Calculated properties

[PBEsol on r2SCAN+rVV10 geometries] shorted metal-ferroelectric-metal structure of Pca2_1 Hf0.5Zr0.5O2(001) with V-terminated VN(111) as top and bottom electrodes, 8 cation planes thick, ordered alloy, rock-salt VN strained to fit the film, abrupt single-domain model, polarization counted from cubic fluorite (remark: the same calculation in r2SCAN+rVV10 missed its lab check; includes any change in the interface's bonding): change in electron barrier height on polarisation reversal (pointing away from the electrode minus towards it) = -0.46 eV
[HSE06-D3(BJ)//r2SCAN+rVV10] (2×1)-reconstructed Si(100) surface with each dimer atom capped by a single Cl, etch step (*Si)2(*SiCl)SiCl + H2O(g) → (*Si)2SiCl(OH) + *SiHCl (H2O breaking the Si-Si dimer bond), 1.18 nm² cell (remark: r2SCAN+rVV10 missed its lab check on barriers): activation energy E_a with respect to the adsorbed reactant state = 1.56 eV, overall energy barrier (largest rise from any state to a later one) = 1.56 eV
[HSE06 on r2SCAN geometries] zirconium oxide (ZrO2) (#29), polar orthorhombic structure, axes b < c < a, in tension along [100], other stresses relaxed (remark: the same calculation in r2SCAN missed its lab check; the functionals may not fail in the same way): ideal tensile strength (ITS) estimate at the critical strain from r2SCAN = 8.58 GPa
[r²SCAN] amorphous In-Ga-Zn oxide (In:Ga:Zn = 5:1:6), O atom (bonded to 3 In; 2.93 Å from the defect) at an O vacancy holding one H (charge +1; as H on metal; the missing O was bonded to 1 In and 2 Zn; nearest metals Zn at 1.9 Å, Zn at 2.0 Å, In at 2.3 Å, Zn at 2.8 Å and Zn at 3.1 Å) (remark: such values missed their lab check; a learned potential made the glass; includes a lasting rearrangement of the glass): NQCC C_Q for ¹⁷O = 5.48 MHz, EFG asymmetry parameter η = 0.50
[ωB97M-V/SMD//B3LYP-D4] the aqueous cleavage of the Si-O bond of SiF3-OSi(OH)3 (a cluster model of SiO2) by H3PO4, 1 further explicit water, etchant at 1 mol/L, associative path (remark: this method missed its lab check): free energy of the product complex with respect to the isolated reactants at 25 °C = 26.2 kJ mol⁻¹
[harmonic transition-state theory on r2SCAN+rVV10//rev-vdW-DF2] the reaction SiI2CH3* → SiICH3* + I* on Sc/Si-terminated ScSi(010) (axes c < a < b) (remark: the same calculation in rev-vdW-DF2 missed its lab check on barriers; further bonds break past the saddle): log10 of the forward rate coefficient in s⁻¹ at 200 °C = 5.9, log10 of the forward rate coefficient in s⁻¹ at 300 °C = 7.3, log10 of the forward rate coefficient in s⁻¹ at 400 °C = 8.2
[PBEsol on HSE06 geometries] monoclinic HfO2 (P21/c), Lu on Hf's site next to Ta on Hf's site, charge -1, spin 1/2, about C1 symmetry, nucleus: Hf with 7 O at 2.01 to 2.27 Å, 3.39 Å from the atom with the most spin (remark: hardly checked against measurements for such a metal; the isotropic part lacks core polarization): isotropic hyperfine coupling constant of ¹⁷⁷Hf = 3.03 MHz, axial part (A∥ − A_iso)/2 of the ¹⁷⁷Hf hyperfine tensor = 0.71 MHz
[transition-state theory on RPBE with PBEsol's prefactor] isolated Co adatom on a pseudomorphic Ni monolayer on Cu(111) (remark: not checked against measurements; the added element's arrangement is assumed): adatom hop rate per path along the easy diffusion direction at 25 °C = 4.7e+10 s⁻¹, adatom hop rate per path along the easy diffusion direction at 100 °C = 1.1e+11 s⁻¹
[r2SCAN molecular dynamics] aluminum antimonide (AlSb) (#216), Al primary knock-on atom (PKA), bonded to 4 Sb, 144-atom cell at 0 K, kicked along [-1 -0.72 0.65], 11° from pointing at a bonded neighbour, on a line that passes 0.5 Å from the Sb atom 2.6 Å ahead: largest single-atom E_kin excluding the struck atom, following a recoil of 18.8 eV = 7.8 eV, largest single-atom E_kin excluding the struck atom, following a recoil of 20.6 eV = 8.6 eV
[harmonic transition-state theory on optB88-vdW//rev-vdW-DF2] H loss from adsorbed SiH2I2 to give SiHI2* and H* on the Co/Si termination of CoSi(100) after preadsorption of 8.5 Cl atoms nm⁻², 1.17 nm² cell (remark: the same calculation in rev-vdW-DF2 missed its lab check on clean surfaces' barriers; the layer rearranges into a higher form than its reference, and a lower one may exist): base-10 logarithm of the reaction probability per incident gas molecule at 300 °C, if not blocked by the layer = -18.8
[r2SCAN+rVV10] BiSbTe3 (#10), C(Bi), an ordered alloy: unpaired electron number in the q = +1 state = 0.0, unpaired electron number in the q = 0 state = 1, unpaired electron number in the q = -1 state = 0.0, on-site magnetic moment of C in the 0 charge state, integrated over the PAW sphere = 0.23 Bohr magnetons
[r²SCAN] fluorinated wurtzite ZnO(0001), with 5.6 bridging F per nm², recoil ejection of O from the surface, kick along the outward normal to the O atom, which has 4 O-Zn bonds to the surface and lies 1.69 Å below the highest atom, 1.08 nm² cell at 0 K (remark: on a coarse k-mesh that may miss the band edges): theoretical pre-recoil slab bandgap = 1.64 eV
[r²SCAN] sapphire (Al2O3), Zr(Al), net spin 1 μB at charge 0 and 2 μB at charge -1 (remark: such barriers missed their lab check, and real ones can be far lower): classical thermal barrier for electron capture from the 1D configuration-coordinate model, starting charge state 0 = 0.06 eV
[TASK on r2SCAN geometries] AlAs:O (F-43m, N_O = 3.4×10²⁰ cm⁻³, 1.56% of As sites), periodic array of neutral dopants, at the undoped r2SCAN lattice, site symmetry 3m, no spin-orbit coupling (remark: not checked against measurements): ΔE on doping of the lowest split CBM level (minority spin) = -0.211 eV, spectral wt. (lowest CB-edge sublevel, minority spin) = 15 %, doping-induced conduction-band-edge shift ΔE_c for the second-lowest split component (minority spin) = 0.015 eV, CBM spectral weight in the second lowest of its split levels (minority spin) = 66 %, ΔE on doping of the third-lowest level into which the CB edge splits, minority spin = 0.220 eV, percentage spectral weight of the third-lowest split CBM level, minority-spin channel = 18 %
[rev-vdW-DF2] SiH3SiH2SiH2 adsorbed on Ni/Si-terminated NiSi(111) precovered with 7.8 Ni per nm², 1.16 nm² cell (remark: an adsorbate has partly split; an adsorbed state may be short-lived): Bader charge on the adsorbate (net) = 0.28 e, ΔΦ (after minus before adsorption) = 0.03 eV, highest unscaled harmonic adsorbate frequency ω_max = 2140 cm⁻¹
[binary-encounter-Bethe (BEB) theory on G0W0 levels//ωB97X-D3(BJ)] gaseous GeEt4, name: tetraethylgermane (remark: not checked against measurements): electron energy E_max at peak ionization cross section = 69 eV